| Formula | Symmetry | Case | Theory | Remark | Result |
|---|---|---|---|---|---|
| Cr2ZrS4 | C2/m | - | LDA | - | magnetization M 0.83 μB/atom |
| Sr2Au3Ga6 | P31m | point defect V_{Sr}^{0}, 33-atom supercell | r2SCAN+SOC | - | density of electronic states g(E) within roughly 0.4 eV on either side of the Fermi level 0.391 states/eV per atom |
| In2Ga3As2Sb3 | Imm2 | (100) surface plane, 6.5 Å thin film | r2SCAN | doubtful: the gap is so narrow that the bands may be crossed or inverted | calculated band gap 0.14 eV |
| Sr2NbO4 | I4/mmm | (100) surface plane, 10.0 Å thin film | HSE06 | - | density of electronic states g(E) within roughly 0.2 eV on either side of the Fermi level 0.239 states/eV per atom |